[r2SCAN meta-GGA] ilmenite-type zinc metastannate (space group R-3), +0.5% uniaxial strain along [0001]: electron effective mass m* = 0.22 m0
[rVV10] C8H10P2 (space group P21/c) (remark: doubtful): electron effective mass m* = 1.62 m0
[DFT (PBEsol)] SiGe4C3 (space group I-42m): electron effective mass m* = 0.17 m0
[r2SCAN+D3(BJ)] Zn5MgSiO8 (space group Immm): electron effective mass m* = 0.29 m0